First-principles data

AlV2C MAX phase in P63/mmc, No. 194, biaxial ε_∥ = -1%, (0001) plane; DFT (r2SCAN); cell length a: 2.858 Å; lattice constant c: 13.20 Å; calculated density: 5.011 g/cm³; mean nearest-neighbour distance: 2.184 Å; smallest first-neighbour distance of aluminum: 2.718 Å; maximum distance from Al to its first-shell neighbors: 2.858 Å [observed: unstrained AlV2C (211 MAX phase, P63/mmc): a = 2.914, c = 13.19 Å; unstrained AlV2C (MAX phase, P63/mmc): density = 4.87 g/cm³ (single crystal, theoretical density from lattice constants)]